Computed values

In$_4$Ga$_2$P$_3$As$_3$ (space group P3m1, no. 156); LDA; lowest zone-centre optic mode frequency (negative when imaginary) 31.90 cm⁻¹
Co$_7$Ga (space group Fm$\bar{3}$m, no. 225); PET-OMat-S (machine-learned potential) (remark: without LO-TO splitting); top zone-centre optical mode 278 cm⁻¹